PBE+D3(BJ) predicts that Bi2Sb2Se3Te3 (Cm) has a shortest distance from Bi to its first shell of neighbours of 2.914 Å and a longest distance from Bi to its first shell of neighbours of 3.155 Å. DFT-r2SCAN predicts that Bi2RuFeO6 (C2/m) has a shortest distance from Bi to its first shell of neighbours of 2.177 Å and a longest distance from Bi to its first shell of neighbours of 2.177 Å. DFT-PBE predicts that Bi4Ni3 (C2/m) has a shortest distance from Bi to its first shell of neighbours of 2.712 Å.